Computed values

When MoCrNi6 (Fmmm) is calculated with DFT-r2SCAN, the avg. Bader vol. (Mo) is 13.2 Å^3, the avg. Bader vol. (Cr) is 9.8 Å^3 and the avg. Bader vol. (Ni) is 11.2 Å^3.
We ran DFT-r2SCAN on GaAuS₂ (R3̄m) and found that its avg. Bader vol. (Au) is 26.6 Å^3, its avg. Bader vol. (Ga) is 10.3 Å^3 and its avg. Bader vol. (S) is 21.9 Å^3.
We ran DFT-r2SCAN on PdPaPN (P4/nmm) and found that its avg. Bader vol. (Pa) is 17.5 Å^3, its avg. Bader vol. (Pd) is 15.8 Å^3, its avg. Bader vol. (P) is 17.8 Å^3 and its avg. Bader vol. (N) is 11.4 Å^3.
When V₁₀Ge₆B (P3̄1m) is calculated with DFT-r2SCAN, the avg. Bader vol. (V) is 10.6 Å^3, the avg. Bader vol. (Ge) is 17.8 Å^3 and the avg. Bader vol. (B) is 11.8 Å^3.
We ran r2SCAN+rVV10 on Ti₃InSe₆ (P3̄m1) and found that its avg. Bader vol. (In) is 27.8 Å^3, its avg. Bader vol. (Ti) is 9.6 Å^3 and its avg. Bader vol. (Se) is 27.9 Å^3.
When ScS (P6₃/mmc) is calculated with DFT-r2SCAN, the avg. Bader vol. (Sc) is 10.9 Å^3 and the avg. Bader vol. (S) is 25.2 Å^3.
We ran DFT-r2SCAN on Ga₂ZnCoCa (P4/mmm) and found that its avg. Bader vol. (Ca) is 14.9 Å^3, its avg. Bader vol. (Co) is 15.2 Å^3, its avg. Bader vol. (Zn) is 20.0 Å^3 and its avg. Bader vol. (Ga) is 22.0 Å^3.
When InAgNa₂Br₆ (R3) is calculated with r2SCAN+rVV10, the avg. Bader vol. (Na) is 9.6 Å^3, the avg. Bader vol. (Ag) is 20.2 Å^3, the avg. Bader vol. (In) is 15.4 Å^3 and the avg. Bader vol. (Br) is 37.4 Å^3.
When MoCoGe (Pnma) is calculated with DFT-r2SCAN, the avg. Bader vol. (Mo) is 14.6 Å^3, the avg. Bader vol. (Co) is 11.4 Å^3 and the avg. Bader vol. (Ge) is 13.8 Å^3.
When ZnPd₈Ca₃ (R3m) is calculated with DFT-r2SCAN, the avg. Bader vol. (Ca) is 13.3 Å^3, the avg. Bader vol. (Pd) is 20.1 Å^3 and the avg. Bader vol. (Zn) is 17.3 Å^3.
We ran DFT-r2SCAN on SnZn₃Ca₄ (R3̄m) and found that its avg. Bader vol. (Ca) is 15.3 Å^3, its avg. Bader vol. (Zn) is 32.5 Å^3 and its avg. Bader vol. (Sn) is 44.4 Å^3.
When LaFeNi4 (P-6m2) is calculated with DFT-r2SCAN, the avg. Bader vol. (La) is 19.6 Å^3, the avg. Bader vol. (Fe) is 12.3 Å^3 and the avg. Bader vol. (Ni) is 13.6 Å^3.
We ran DFT-r2SCAN on NbTbO₄ (C2/c) and found that its avg. Bader vol. (Tb) is 13.1 Å^3, its avg. Bader vol. (Nb) is 9.6 Å^3 and its avg. Bader vol. (O) is 12.9 Å^3.
We ran DFT-r2SCAN on YO (Pmmn) and found that its avg. Bader vol. (Y) is 20.7 Å^3 and its avg. Bader vol. (O) is 16.1 Å^3.
We ran DFT-r2SCAN on Ba2Au6ZnGa (R-3m) and found that its avg. Bader vol. (Ba) is 27.8 Å^3, its avg. Bader vol. (Au) is 26.9 Å^3, its avg. Bader vol. (Zn) is 13.6 Å^3 and its avg. Bader vol. (Ga) is 13.0 Å^3.
We ran r2SCAN+U on K4YNp3O12 (C2/m) and found that its avg. Bader vol. (K) is 18.2 Å^3, its avg. Bader vol. (Y) is 12.6 Å^3, its avg. Bader vol. (Np) is 14.2 Å^3 and its avg. Bader vol. (O) is 15.2 Å^3.